{"compound": "In4PSb3", "space_group": "Pmm2", "system": "neutral In vacancy (next to 1 P and 3 Sb), 32-atom cell, from the pure elements", "method": "LAK", "remark": "doubtful: it includes the strain energy of another functional's geometry", "E_form [eV]": 2.53}
{"compound": "monoclinic AlSe (aluminum monoselenide)", "space_group": "C2/m, monoclinic", "system": "two-dimensional crystal, thickness 1 layer", "method": "HSE06@PBE", "computed band-gap energy [eV]": 2.33}
{"compound": "W2Mo", "space_group": "Cmmm", "system": "(100) surface, 9.0 Å film", "method": "PET-MAD-S 1.6 (machine-learned potential)", "surface energy per unit area [J/m^2]": 3.36}
{"compound": "orthorhombic GaAl2BN4", "space_group": "Aem2, orthorhombic", "system": "neutral boron-on-aluminum antisite defect (site 1 of 2), periodic cell with 32 atoms", "method": "HSE06@PBE", "computed largest spacing between adjacent energy levels near the Fermi level [eV]": 4.269, "computed HOMO-LUMO gap [eV]": 4.269}
{"compound": "tetragonal Ti2CN", "space_group": "P4/mmm, tetragonal", "method": "LDA", "DOS within ~0.4 eV of EF [states/eV per atom]": 0.303}
{"compound": "Ga3AlN2P2", "space_group": "P3m1", "method": "MACE-MPA-0 (machine-learned potential)", "bulk elastic modulus [GPa]": 96}
{"compound": "trigonal GeSi5", "space_group": "P3m1, trigonal", "system": "neutral silicon vacancy (site 7 of 10), periodic cell with 36 atoms", "method": "PBE0", "remark": "doubtful: the moment doesn't fit the electron count, so bands are partly filled on this k-mesh", "computed HOMO-LUMO gap [eV]": 0.000, "total spin magnetic moment of the cell [Bohr magnetons]": 2.5, "largest atomic spin magnetic moment [Bohr magnetons]": 0.171}
{"compound": "monoclinic AuAsP2Se7", "space_group": "C2, monoclinic", "method": "PBE+D3(BJ)", "volume per atom [Å³ per atom]": 26.3}
{"compound": "orthorhombic titanium vanadium silicide (Ti3VSi4)", "space_group": "Pmmm, orthorhombic", "method": "r²SCAN", "remark": "doubtful: it includes the strain energy of another functional's geometry", "enthalpy of formation [eV atom⁻¹]": -0.46}
{"compound": "cubic ordered ThAs0.25P0.75", "space_group": "Im-3m, cubic", "system": "germanium replacing arsenic, 1/4 substitution", "method": "PBEsol", "ΔE_sub [eV]": 1.36}
{"compound": "InGa", "space_group": "Pm-3m", "system": "(110) surface, 12.5 Å film", "method": "PBEsol", "surface energy per unit area [J/m^2]": 0.50}
{"compound": "L12 AuTi3(111) surface", "system": "d_slab = 9.3 Å", "method": "PBEsol", "DOS within ~0.2 eV of EF [states/eV per atom]": 1.623}
{"compound": "MgZnTe2", "space_group": "Cm", "method": "WC", "volume per atom [Å³ per atom]": 31.3}
{"compound": "tetragonal europium cobalt silicide (EuCo2Si2)", "space_group": "I4/mmm, tetragonal", "system": "(101) slab, d_slab = 10.9 Å", "method": "PBE", "largest atomic spin magnetic moment [Bohr magnetons]": 6.489}
{"compound": "tetragonal ordered BaZr0.5Hf0.5O3", "space_group": "P4/mmm, tetragonal", "method": "rSCAN", "volume per atom [Å³ per atom]": 14.7}
{"compound": "trigonal Si2CGe", "space_group": "P3m1, trigonal", "system": "boron replacing carbon (site 1 of 2), 1/8 substitution", "method": "PET-OMAD-S (machine-learned potential)", "ΔE_sub [eV]": -0.53}